C3Se8 (space group P-1, triclinic) by r²SCAN+D3(BJ) → theoretical lowest direct band-gap energy E_dir 1.399 eV
ordered In0.5Al0.5S (space group Cm, monoclinic) by TM → theoretical lowest direct band-gap energy E_dir 1.359 eV